{"compound": "gaseous TaCl3(OSiMe3)", "system": "name: trichloro(trimethylsiloxo)tantalum", "method": "ωB97M-V//ωB97X-D3(BJ)", "remark": "not checked against measurements", "IP_ad [eV]": 6.23}
{"compound": "gas-phase dissociative electron attachment e⁻ + Zn(acac) → Zn + acac⁻", "system": "acac: acetylacetonato", "method": "ωB97M-V//ωB97X-D3(BJ)", "remark": "not checked against measurements", "thermodynamic threshold energy at 0 K [eV]": -1.08}
{"compound": "N2 adsorbed on amorphous SiO2 with 4.1 OH per nm²", "system": "coverage 0.69 per nm², intact", "method": "HSE06-D3//r2SCAN+rVV10", "remark": "the same calculation in r2SCAN+rVV10 missed its lab check; one small patch, and a learned potential made the glass; the surface is metastable, as it has a lower form", "E_slab+ads − E_slab − E_ads,free [eV]": -0.26}
{"compound": "Al(CH3)3 on the Al/Ni-terminated (110) surface of NiAl at an initial CH2CHCH2 coverage of 3.2 nm⁻²", "system": "slab cell with a surface area of 0.94 nm²", "method": "RPBE//rev-vdW-DF2", "remark": "the same calculation in rev-vdW-DF2 missed its lab check on clean surfaces; it binds differently on the clean surface", "adsorption energy relative to that on the clean surface (positive = destabilized) [eV]": 0.86}